Calculated properties

[DFT (LDA)] Ca2In2S5 (P-3m1, trigonal): computed band gap = 0.5 eV
[hybrid DFT (HSE06)] Cs2PtH4 (P42/mnm, tetragonal), neutral vacancy on the H sublattice (site 2 of 2), 28-atom cell, from the pure elements (remark: doubtful: it includes the strain energy of another functional's geometry): defect formation energy = 1.5 eV
[DFT (LDA)] ZrSn2Se6, sheet: ionization energy = 6.3 eV
[PET-OMAD-S (machine-learned potential)] Sc4BiSb2 (I-42d, tetragonal), neutral interstitial Sc, 28-atom cell, from the pure elements: defect formation energy = 2.6 eV
[optB88-vdW] Zr3TaTe8 (R-3m, rhombohedral): density of states within about 0.4 eV of the Fermi level = 0.435 states/eV per atom
[HSEsol] D019 Ti3Sn: density of states within about 0.4 eV of the Fermi level = 0.753 states/eV per atom
[rVV10] MoSeTe (Imm2, orthorhombic), sheet, 1 layer: cleavage energy = 0.5 J/m2
[DFT-PBEsol] AuCoF6, neutral vacancy on the Au sublattice in a sheet, 32-atom cell, from the pure elements: defect formation energy = 1.6 eV
[r2SCAN+rVV10] TaNbW2Se8 (P3m1), neutral Se vacancy (site 1 of 8), 36-atom cell, from the pure elements: defect formation energy = 2.7 eV
[r2SCAN+rVV10] Sn3CuO4, F replacing O (next to 4 Sn) in a sheet, 1 in 16: density of states within about 0.4 eV of the Fermi level = 0.145 states/eV per atom
[MACE-MPA-0 (machine-learned potential)] SrRuGa (P4/nmm), (101) surface, 11.3 Å film: surface energy = 0.9 J/m2
[HSE12] Ni2AuSn4 (R-3m, rhombohedral), In replacing Au, 1 in 4: density of states within about 0.4 eV of the Fermi level = 0.292 states/eV per atom
[hybrid DFT (HSE06)] ScRuPtSn (I-4m2, tetragonal), Ge replacing Sn, 1 in 8 (remark: doubtful: it includes the strain energy of another functional's geometry): substitution energy = 0.3 eV
[HSE06+D3(BJ)] ordered HfS0.5Te1.5 (Pm, monoclinic), Sb replacing Te (site 2 of 3), 1 in 12: density of states within about 0.4 eV of the Fermi level = 0.192 states/eV per atom
[PET-MAD-S 1.6 (machine-learned potential)] Zr10AlSnSb4 (I422, tetragonal): bulk modulus = 104 GPa
[hybrid DFT (HSE06)] SrCaGe (100) (P4/nmm, tetragonal), 22.0 Å film: computed band gap = 0.6 eV